Simulation summary

* the reaction OSiO* → SiO* + O* on Rh(211): optB88-vdW//rev-vdW-DF2 (remark: not checked against measurements) reaction energy with each species adsorbed separately 0.30 eV
* wurtzite ZnO co-doped with Li (8.33% of cation sites) and In (8.33% of cation sites), no applied stress, one quasirandom Zn$_{40}$Li$_4$In$_4$O$_{48}$ supercell, single-domain homogeneous reversal by way of the h-BN-type structure: r²SCAN+rVV10 (remark: this method missed its lab check; real films switch at far lower fields) intrinsic switching field from the maximum slope of the energy path, forward 11.1 MV/cm, intrinsic switching field from the maximum slope of the energy path, backward 10.1 MV/cm
* HF* → F* + H* on F-precovered Ru(0001) (9.8 F atoms/nm²), supercell area of 1.02 nm²: rev-vdW-DF2 (remark: this method missed its lab check on clean surfaces' barriers; the barrier may be too high, as the path starts above the reactants' lowest state; the layer rearranges into a higher form than its reference, and a lower one may exist; it binds differently on the clean surface) ΔΔE_TS (covered − clean, each vs. gas phase) 0.75 eV
* zinc-blende CdS in F-43m, H on S's site, with the pure elements as reservoirs: r²SCAN with HSE06 band edges (remark: not checked against measurements) formation energy with the Fermi level at midgap 2.33 eV, q minimizing the formation energy E$_f$(q) at E$_F$ = E$_g$/2 above the VBM 1 e
* amorphous oxide with a metal composition of In:Ga:Zn = 2:2:1, O atom (bonded to 2 In, 1 Ga and 1 Zn; to 1 In, 1 Ga and 1 Zn without the defect; 3.45 Å from the defect) at interstitial H (charge +1; as a hydroxyl; nearest metals Ga at 2.4 Å, Zn at 2.5 Å, Ga at 2.5 Å, Ga at 2.8 Å and In at 2.9 Å): LAK on r²SCAN geometries (remark: such values missed their lab check; a learned potential made the glass; includes a lasting rearrangement of the glass) nuclear quadrupole coupling constant C_Q of ¹⁷O -1.56 MHz
* gaseous Te(tBu)Cl: PBE0-D3(BJ) Te-C bond length (central atom to ligand) 2.180 Å, Te-Cl bond length (central atom to ligand) 2.341 Å, IAO charge on the central Te 0.38 e, Bader charge of the central Te atom 0.58 e
* amorphous oxide with a metal composition of In:Ga:Zn = 2:1:1, In atom (bonded to 5 O at 2.05 to 2.38 Å), pristine, quenched model 2: r²SCAN with semicore states (remark: such values missed their lab check, which had only other elements; a learned potential made the glass) ¹¹⁵In quadrupole coupling C_Q (eQV_zz/h) 155 MHz
* alpha-quartz silicon dioxide in P3$_2$21, defect pair of interstitial potassium and a germanium-for-silicon substitution, charge +1, atom: O with 1 Si at 1.63 Å, 1 Ge at 1.75 Å and 1 K at 2.86 Å, 1.8 Å from the defect: PBEsol ΔSCF on r²SCAN geometries (remark: such values missed their lab check) O 1s XPS chemical shift relative to the defect-free host 0.77 eV
* zinc-blende Ge$_{0.5}$Si$_{0.5}$, iridium-for-germanium substitution, chemical potentials referenced to the elemental phases: hybrid DFT (HSE06) (remark: not converged with the cell's size; a hybrid suits this metal reservoir poorly; not checked against measurements) formation energy with the Fermi level at midgap 0.39 eV, q minimizing the formation energy E$_f$(q) at E$_F$ = E$_g$/2 above the VBM 0.00 e, ΔE$_f$(q = +1) with the Fermi energy at the VBM 0.08 eV, ΔE$_f$(q = 0) with the Fermi energy at the VBM 0.39 eV, ΔE$_f$(q = -1) with the Fermi energy at the VBM 1.10 eV
* wurtzite zinc(II) oxide in P6$_3$mc, vanadium-for-zinc substitution: r²SCAN with HSE06 band edges (remark: an unsure finite-size correction; such peaks were too low in GaN; this method missed its lab check on levels) emission peak energy for radiative electron capture in charge state +3 0.68 eV
* CH$_3$(ads) layer on hex-MoSi$_2$(10$\bar{1}$1) (Si-term.), supercell area of 1.07 nm²: optB88-vdW//rev-vdW-DF2 (remark: not checked against measurements; lies above a mixture of thinner and denser layers in rev-vdW-DF2) E$_{ads}$ per adsorbate at 7.5 nm⁻² (average, negative = bound) -2.18 eV
* amorphous oxide with a metal composition of In:Ga:Zn = 1:1:2, O atom (neighbours Ga at 1.89 Å (which has 4 O), Zn at 1.99 Å (4 O), In at 2.07 Å (5 O), Zn at 2.29 Å (5 O)), pristine, quenched model 1: r²SCAN ΔSCF (remark: not checked against measurements; a learned potential made the glass) O 1s XPS binding energy shift vs. the mean over O atoms in the defect-free film 0.15 eV
* amorphous oxide with a metal composition of In:Ga:Zn = 2:1:2, O atom (bonded to 2 Ga and 1 Zn; 3.09 Å from the defect) at interstitial H (charge -1; as a hydroxyl; nearest metals Zn at 2.5 Å, In at 2.7 Å, Ga at 2.7 Å, Ga at 2.9 Å and Ga at 3.0 Å): LAK on r²SCAN geometries (remark: such values missed their lab check; a learned potential made the glass; it may ionize in a larger cell; metals trap two of the electrons, and in HSE06 such forms are almost never as stable as charge +1; includes a lasting rearrangement of the glass) nuclear quadrupole coupling constant C_Q of ¹⁷O 4.37 MHz
* amorphous InGaZnO4 (cooled at 270 K/ps), Zn atom (bonded to 4 O; 3.51 Å from the defect) at interstitial H (charge -1; as H on metal; nearest metals Zn at 1.7 Å, In at 1.9 Å, Ga at 2.9 Å, In at 3.1 Å and Ga at 3.5 Å): LAK on r²SCAN geometries (remark: such values missed their lab check; a learned potential made the glass; usually not the lowest form at this charge; includes a lasting rearrangement of the glass) ⁶⁷Zn quadrupolar coupling constant C_Q 19.6 MHz
* the aqueous reaction HCl + Ga(OH)2(PH2)(H2O) → PH3 + GaCl(OH)2(H2O), undissociated molecules at 1 mol/L in pure water, no explicit solvent: LC-ωPBE-D3(BJ)/SMD//B3LYP-D4 (remark: checked against only a few measurements) Gibbs free energy change for the reaction at 25 °C -80.5 kJ mol⁻¹
* Cl at the Ru(0001)/Si-terminated 3C-SiC(111) coincidence interface, interfacial solute density of one atom per 0.76 nm², 4:3 surface cells in coincidence at 30°, SiC side strained by 1.4% and 1.4%: DFT (r2SCAN) (remark: this method missed its lab check; an idealized interface, with no sites tried inside the SiC) Rice-Wang change in cleavage work per impurity atom (negative when embrittling), impurity left on the Ru side of the cleaved interface -4.34 eV, solute-induced change in work of separation, with the solute on the Ru side after fracture -0.91 J/m^2
* Ga-Zn-O in the amorphous phase (Ga:Zn at. ratio 5:1), Zn atom (neighbours O at 1.90, 1.93, 2.00 and 2.09 Å; nearest metal Ga at 2.85 Å; 5.06 Å from the defect) at an O vacancy (charge +1; the missing O was bonded to 2 Ga and 1 Zn; nearest metals Ga at 1.7 Å, Ga at 2.5 Å, Zn at 2.8 Å, Ga at 3.4 Å and Ga at 3.6 Å): LAK on r²SCAN geometries (remark: a learned potential made the glass; it may ionize in a larger cell; this form is never the stable one in HSE06) s contribution to the local spin moment in the PAW sphere 0.005 electrons, p-orbital spin population in the atom's PAW sphere 0.002 electrons, l = 2 spin population in the atom's PAW augmentation sphere 0.000 electrons
* HfO$_2$:Y,Ti (P21/c monoclinic), Y on 6.25% and Ti on 3.12% of cation sites, compensating vacancies on 1.56% of O sites, stress-free, Hf$_{29}$Y$_2$TiO$_{63}$ SQS supercell, one configuration: r²SCAN+rVV10 (remark: not checked against measurements) K$_{VRH}$ 190 GPa, G$_{VRH}$ 98 GPa
* near-surface C out-diffusion in Pd(111), 1.7 C atoms/nm², from the lowest-energy site at a depth of 2.15–4.3 Å to the lowest-energy site within 2.15 Å below the surface: RPBE + harmonic transition-state theory on rescaled rev-vdW-DF2 geometries and vibrations common logarithm of the first-order rate constant (s⁻¹) at 200 °C -1.1, common logarithm of the first-order rate constant (s⁻¹) at 300 °C 1.4, common logarithm of the first-order rate constant (s⁻¹) at 400 °C 3.1
* bare Ge(100), with buckled dimers (p(2×2)), reaction HfCl3* → HfCl2* + Cl* (further dissociation; following HfCl4 → HfCl3* + Cl*; the grafted Hf is bonded to two Ge of the surface), 1.28 nm² cell: r²SCAN+rVV10 TS distance between the Cl and Ge atoms that become bonded 3.64 Å, R(Hf-Cl) in the transition-state geometry, bond broken 3.73 Å, lower limit of the transition-state imaginary frequency 35 1/cm
* 1.5×10²¹ cm⁻³ Sb-doped Si$_3$Ge (P-4m2 host, Ge-site dopant fraction 12.5%), chemically ordered alloy, periodic neutral impurities, r2SCAN lattice of the undoped host, spin-orbit coupling neglected: LAK on r²SCAN geometries (remark: not checked against measurements) penetration of the Fermi level into the rigid conduction band of the undoped host filled with as many electrons 0.499 eV, g(E$_F$) of the undoped host in the rigid-band model at equal electron concentration 7.3e+21 per eV per cm³
* a shorted capacitor of tetragonal (P4mm) BaTiO3 (001) between Rh-ended RhAl(001) electrodes, 17 cation planes thick, ending in BaO, CsCl-type RhAl strained to fit the film, abrupt single-domain model, planes counted from the interface that the polarization points away from: r²SCAN+rVV10 (remark: not checked against measurements; the electrode is strained by up to 5.7%) cation–anion polar displacement along the film normal in cation plane 1 0.34 Å, cation–anion polar displacement along the film normal in cation plane 2 0.10 Å, cation–anion polar displacement along the film normal in cation plane 3 0.15 Å, cation–anion polar displacement along the film normal in cation plane 4 0.14 Å, cation–anion polar displacement along the film normal in cation plane 5 0.13 Å, cation–anion polar displacement along the film normal in cation plane 6 0.14 Å
* wurtzite gallium(III) nitride, defect pair of interstitial hydrogen and an arsenic-for-nitrogen substitution, charge +1, Cs symmetry, local vibrational mode: the 3rd highest of 4, a bend or wag of H across its bond to N: PBEsol at r²SCAN's lattice ω$_{harm}$ (72-site cell, 1 k-point) 785 1/cm
* Mo(110) with adsorbed BBr$_3$: RPBE//rev-vdW-DF2 (remark: the same calculation in rev-vdW-DF2 missed its lab check; some starts fell apart, so it may be short-lived) ΔE$_{ads}$ (negative for stable adsorption) 0.04 eV, E$_f$ [HBr(g)/BH$_3$(g)/H$_2$(g) reference] -1.81 eV
* loss of one H atom from adsorbed CH$_2$NH to the surface, forming CH$_2$N* and H*, on Si-terminated Mo$_5$Si$_3$(110): r²SCAN+rVV10//rev-vdW-DF2 (remark: not checked against measurements) reaction energy with each species adsorbed separately -0.06 eV
* H-capped GaP(001)-2×2, reaction InCH3(g) + H* → InH(CH3)* (insertion in a surface bond) at a surface P atom, one H adsorbed on each dimer, 1.18 nm² slab cell: rev-vdW-DF2//r²SCAN+rVV10 (remark: not checked against measurements) ΔE$_{ads}$ before reaction (negative if bound) -0.56 eV, reaction energy relative to the separated reactants -1.01 eV
* SiOCN (amorphous, 11 at% H, model formula Si$_{40}$O$_{40}$N$_{18}$C$_{10}$H$_{14}$), reaction Si-C + HF → Si-F + H-C of one molecule with one Si-C bond, attack on one representative Si center with 2 O, 1 N and 1 C neighbors, breaking its 1.86 Å bond to C with 2 H and 2 Si neighbors at 109°, 110° and 112° to that bond: r²SCAN+rVV10 (remark: this method missed its lab check on reaction energies; the glass is a bond-switching model) reaction energy relative to the gas-phase molecule and the pristine glass (negative = exothermic) -0.74 eV
* free pair of neutral titanium and rhenium atoms, lowest of the calculated electronic states: scalar-relativistic r²SCAN E$_{HOMO}$ at R = 1.3 Å -3.27 eV, E$_{HOMO}$ at R = 1.4 Å -3.51 eV, E$_{HOMO}$ at R = 1.5 Å -3.82 eV, E$_{HOMO}$ at R = 1.6 Å -3.73 eV, E$_{HOMO}$ at R = 1.8 Å -4.10 eV, E$_{HOMO}$ at R = 2 Å -3.46 eV
* bare TiN(100) slab, reaction HfCl4 → HfCl3* + Cl* at a full inhibitor layer of aniline (bound by aniline → C6H6N* + ½ H2; 4.5 per nm²), surface cell area 1.78 nm²: rev-vdW-DF2//r²SCAN+rVV10 (remark: not checked against measurements; from a constrained structure, not a true saddle; the inhibitors move aside, over an unknown barrier) TS energy relative to separated reactants 1.30 eV, activation barrier from the adsorbed state 1.54 eV, inhibitor-induced shift in transition-state energy (inhibited minus uninhibited surface, each at its best site) 2.97 eV
* reconstruction of the F-bearing fluorinated ($\bar{1}$11) facet of m-HfO$_2$, with 2.3 O removed per nm² and 2 F put in place of each, 1.31 nm² supercell: r²SCAN+rVV10 (remark: a rebuilt layer, which a real surface needn't reach) mean Bader charge before the modification, lifted surface Hf bonded to 2 F of the added atoms 2.77 e, mean Bader charge on the modified surface, lifted Hf bonded to 2 added F 2.87 e
* gas-phase reaction GeH2F2 → GeHF2 + H: a collision-limit estimate on PBE0-D3(BJ) (remark: not checked against measurements) log10 of the upper-bound first-order rate constant (s⁻¹) in the high-pressure limit at 200 °C -19.9, log10 of the upper-bound first-order rate constant (s⁻¹) in the high-pressure limit at 300 °C -13.4, log10 of the upper-bound first-order rate constant (s⁻¹) in the high-pressure limit at 400 °C -8.8
* the gas-phase reaction CH3CH2SH + Si(OH)(OSiH3)3 → H2O + Si(OSiH3)3(SCH2CH3), second reactant: a molecular model of a lone silanol; surface modeled: silica: PBE0-D3(BJ)//ωB97X-D3(BJ) (remark: not checked against measurements) ΔH‡(298 K) relative to separated reactants on the singlet surface 120.2 kJ mol⁻¹